DFT results

With OFR2, we obtain for substitutional Zn on the Al site (site 3 of 4) in GaAl$_4$P$_2$As$_3$ (Cm, No. 8) (1 in 12) (remark: doubtful: it includes the strain energy of another functional's geometry) a ΔE$_{sub}$ of 1.4 eV.